First-principles data

LAK on r2SCAN+rVV10 geometries predicts that 2H-WS2 (P63/mmc) with F on 2.08% of the S sites (7.7×10²⁰ cm⁻³) (bulk layered crystal, periodic array of neutral dopants, at the undoped r2SCAN+rVV10 lattice, site symmetry m, no spin-orbit coupling) (remark: not checked against measurements; another form is close in energy, and other methods may prefer it) has an EC at 0.25 of K→H minus E_CBM (undoped host) of 0.164 eV and a variation with doping of Ec − E_CBM for the valley at 0.25 of the way from K to H of 0.013 eV.
TASK on r2SCAN+rVV10 geometries predicts that antimony-doped 2H-MoSe2 (P63/mmc) at a doping level of 6.7×10²⁰ atoms/cm³ (2.08% Se-site substitution) (layered bulk, neutral dopants in a periodic supercell, undoped r2SCAN+rVV10 lattice parameters, without SOC) (remark: not checked against measurements) has an EC at 0.25 of K→H minus E_CBM (undoped host) of 0.032 eV, a variation with doping of Ec − E_CBM for the valley at 0.25 of the way from K to H of 0.024 eV, a depth of the valence valley at K below the valence band edge in the undoped host of 0.330 eV and a Δ(E_VBM − E_K) of the valence valley at K on doping of -0.114 eV.
TASK on r2SCAN+rVV10 geometries gives the 2H polytype of WSe2 (P63/mmc) with fluorine replacing 6.25% of the selenium (2.0×10²¹ dopant atoms per cm³) (bulk vdW solid, neutral dopant array, undoped-host lattice parameters from r2SCAN+rVV10, site point group m, SOC off) (remark: not checked against measurements; another form is close in energy, and other methods may prefer it) an EC at 0.25 of K→H minus E_CBM (undoped host) of 0.097 eV, a variation with doping of Ec − E_CBM for the valley at 0.25 of the way from K to H of -0.065 eV, a depth of the valence valley at K below the valence band edge in the undoped host of 0.222 eV and a Δ(E_VBM − E_K) of the valence valley at K on doping of 0.004 eV.
r2SCAN on r2SCAN+rVV10 geometries gives 2H-WSe2 (P63/mmc) with O on 2.08% of the Se sites (6.7×10²⁰ cm⁻³) (bulk layered crystal, periodic array of neutral dopants, at the undoped r2SCAN+rVV10 lattice, no spin-orbit coupling) (remark: not checked against measurements) an EC at 0.25 of K→H minus E_CBM (undoped host) of 0.255 eV, a variation with doping of Ec − E_CBM for the valley at 0.25 of the way from K to H of -0.076 eV, a depth of the valence valley at K below the valence band edge in the undoped host of 0.224 eV and a Δ(E_VBM − E_K) of the valence valley at K on doping of 0.066 eV.
LAK on r2SCAN+rVV10 geometries gives bromine-doped 2H-WSe2 (P63/mmc) at a doping level of 5.0×10²⁰ atoms/cm³ (1.56% Se-site substitution) (layered bulk, neutral dopants in a periodic supercell, undoped r2SCAN+rVV10 lattice parameters, without SOC) (remark: not checked against measurements) an EC at 0.25 of K→H minus E_CBM (undoped host) of 0.263 eV, a variation with doping of Ec − E_CBM for the valley at 0.25 of the way from K to H of 0.063 eV, a depth of the valence valley at K below the valence band edge in the undoped host of 0.223 eV and a Δ(E_VBM − E_K) of the valence valley at K on doping of -0.010 eV.
LAK on r2SCAN+rVV10 geometries predicts that 2H-MoSe2 (P63/mmc) with V on 4.17% of the Mo sites (6.7×10²⁰ cm⁻³) (bulk layered crystal, periodic array of neutral dopants, at the undoped r2SCAN+rVV10 lattice, no spin-orbit coupling) (remark: not checked against measurements) has an EC at 0.25 of K→H minus E_CBM (undoped host) of 0.172 eV, a variation with doping of Ec − E_CBM for the valley at 0.25 of the way from K to H of -0.021 eV, a depth of the valence valley at K below the valence band edge in the undoped host of 0.315 eV and a Δ(E_VBM − E_K) of the valence valley at K on doping of -0.061 eV.